Simulation summary

Q: What does HSE06 give for an Ag dopant on a Hf site (Ag_Hf) in CdI2-type HfS₂?
A: The distance from the Ag atom to its nearest neighbour, S (charge 0) is 2.45 Å, the displacement of the Ag atom from the lattice site (charge 0) is 0.00 Å, the distance from the Ag atom to its nearest neighbour, S (charge -1) is 2.43 Å, the displacement of the Ag atom from the lattice site (charge -1) is 0.00 Å, the distance from the Ag atom to its nearest neighbour, S (charge -2) is 2.56 Å and the displacement of the Ag atom from the lattice site (charge -2) is 0.00 Å.